Simulation summary

At the PBEsol ΔSCF on r²SCAN+rVV10 geometries level, a C atom (in a molecule with no bond to the surface; bonded to 2 H, O and C; C-O 1.43 Å, C-C 1.51 Å; one of 2 alike) of intact adsorbed (3-aminopropyl)triethoxysilane on amorphous SiO2 with 4.1 OH groups/nm² (θ = 0.69 nm⁻²) (remark: not checked against measurements; one small patch, and a learned potential made the glass; the surface is metastable, as it has a lower form) shows a core-level C 1s binding-energy shift (relative to C bonded to 2 H, O and C in gaseous APTES) of 0.59 eV.
According to r²SCAN ΔSCF on r²SCAN+rVV10 geometries, a C atom (in C2H5; bonded to 3 H and C) of reacted EtI (split into C2H5 (on Ru) and I (on Ru)) on bare Ru(0001) (coverage 0.99 per nm²) (remark: not checked against measurements; other products may be lower) has a core-level C 1s binding-energy shift (relative to C bonded to 3 H and C in gaseous EtI, after adding the adsorbate-free surface's work function) of -1.68 eV, an initial-state part of the C 1s shift (relative to C bonded to 3 H and C in gaseous EtI, after adding the adsorbate-free surface's work function) of 1.19 eV and a final-state (screening) part of the C 1s shift (relative to C bonded to 3 H and C in gaseous EtI, after adding the adsorbate-free surface's work function) of -2.87 eV.